DFT results

Calculations on a free-standing 2D crystal of ordered Hf0.5Zr0.5Se2 (P21/m, #11) (1-layer-thick film) with PBE+D3(BJ) yield a hole conductivity effective mass (directional harmonic mean) of 0.172 m_0. With r²SCAN+rVV10, we obtain for L12 Pt3Ag (remark: doubtful: it includes the strain energy of another functional's geometry) a formation energy per atom of 0.01 eV atom⁻¹. With r²SCAN+rVV10, we obtain for the (0001) corundum-type In2O3 surface (thickness t = 9.8 Å) an electron affinity (EA) of 4.68 eV. Experimentally, In2O3 (Ia-3) has an electron affinity of 4.5 eV. Calculations on the (010) GaAuO3 surface (Cc, #9) (thickness t = 12.5 Å) with PBE+D3(BJ) yield an E_vac − E_VBM of 6.35 eV.